r²SCAN+rVV10 predicts that K2EuMgSb2 (Pmc2_1, no. 26) has an average volume per atom of 32.5 Å^3/atom.

DFT (r2SCAN) gives Mg3NiGa3 (C2/m, no. 12) a Ni 3d orbital occupancy per atom of 9.0, an occupied Ni 3d band centre relative to E_F of -1.94 eV, a Ga 4s orbital occupancy per atom of 1.4, an occupied Ga 4s band centre relative to E_F of -6.44 eV, a Ga 4p orbital occupancy per atom of 2.9 and an occupied Ga 4p band centre relative to E_F of -2.84 eV.

r²SCAN shifted to the HSE06 gap predicts that KCu3P3O8F6 (C2/c) has a refractive index at 589 nm normal to the ab plane of 1.54, a b-axis refractive index at 589 nm of 1.55 and a refractive index n_a at 589 nm of 1.56.

DFT (r2SCAN) gives PtCu5Ga2 (Pbam, no. 55) a small-sphere absorption in water over the 400–700 nm range of 22 μm²/μm³ and a small-sphere absorption in water over the 700–1350 nm range of 3.2 μm²/μm³.

DFT (r2SCAN) gives V3Fe2Pt3 (Immm, no. 71) a shear elastic modulus of 80.8 GPa, a modulus of elasticity of 212 GPa, a Poisson ratio (ν) of 0.31, a crystallographic density D_x of 12.7 g/cm^3, a K of 187 GPa and a universal anisotropy factor A_U of 1.9.

DFT (r2SCAN) gives WMn4Al (F-43m, no. 216) an average volume per atom of 12.7 Å^3/atom.

r²SCAN+rVV10 predicts that C13H10BrNO (P2_1, no. 4) has a m_e* of 4.40 m₀.

DFT (r2SCAN) gives Ba3TiSn2O9 (P-3m1) an electric field gradient (EFG) V_zz at titanium nuclei of 0.36 ×10²¹ V/m², a Ti-site field-gradient asymmetry parameter of 0.00, a Ti NQCC (absolute value) of 2.15 MHz, a max. NQR freq. (Ti) of 0.460 MHz, an electric field gradient (EFG) V_zz at tin nuclei of -0.19 ×10²¹ V/m² and a Sn-site field-gradient asymmetry parameter of 0.00.